Computed values

Calculations on aluminum-site tantalum (TaAl) in Al2SbAs (P-4m2) (alloy with an ordered atomic arrangement) with DD-RSH-CAM yield a lowest stable charge state of 0.00 e.

Calculations on Pt on Al's site in α-Al2O3 (R-3c) with r2SCAN with HSE06 band edges (remark: a further charge may be stable) yield a lowest stable charge state of -5 e.

With r2SCAN with HSE06 band edges, we obtain for Fe on Al's site in Al7BN8 (Cm) (an ordered alloy, on the 4b site with 4 N neighbours at a mean 1.90 Å) (remark: the carriers may be the host's own; a charge may not be stable; a further charge may be stable; this method missed its lab check) a lowest stable charge state of -2 e.

Calculations on oxygen-site nitrogen (NO) in hafnon (hafnium(IV) silicate) with r2SCAN with HSE06 band edges (remark: a further charge may be stable; this method missed its lab check) yield a lowest stable charge state of -1 e.

With hybrid DFT (HSE06), we obtain for interstitial silver (Ag_i) in ScAl7N8 (Cm) (alloy with an ordered atomic arrangement) (remark: a lower state may be missing; this method missed its lab check) a lowest stable charge state of -1 e.

With DD-RSH-CAM, we obtain for titanium-site manganese (MnTi) in rhombohedral barium metatitanate (remark: the carriers may be the host's own; a charge may not be stable; a further charge may be stable; this method missed its lab check) a lowest stable charge state of -3 e.

Calculations on aluminum-site arsenic (AsAl) in Ga3AlP4 (P-43m) (alloy with an ordered atomic arrangement) with hybrid DFT (HSE06) (remark: a charge may not be stable) yield a lowest stable charge state of -1 e.

Calculations on tin-site barium (BaSn) in inverse spinel dizinc stannate (P4122) with hybrid DFT (HSE06) (remark: a further charge may be stable) yield a lowest stable charge state of -2 e.